Computed values

compound  symmetry  method  remark  result
LiSc2NbO6  P21/c  r2SCAN meta-GGA  -  cell volume per atom 11.0 A^3/atom
CaSc2Zn6  P6/mmm  SG4  -  cell volume per atom 17.7 A^3/atom
KLuFeCl6  P312  HSE06 hybrid DFT  doubtful: the run may have ended in a false, metastable or unconverged electronic or spin state  theoretical energy gap 1.21 eV
MnCu2TeO6  R3  AM05  -  density of electronic states g(E) within roughly 0.2 eV on either side of the Fermi level 0.553 states/eV per atom; spin polarization near EF 51.56 %; maximum local spin moment 3.036 μ_B